{"formula": "InGaZnO4 (amorphous, quench rate = 3 K/ps)", "case": "Ga atom (bonded to 4 O at 1.81 to 1.85 Å), defect-free, quenched sample 1", "xc": "LAK on r2SCAN geometries", "remark": "such values missed their lab check; a learned potential made the glass", "⁷¹Ga quadrupolar coupling constant C_Q [MHz]": -9.3}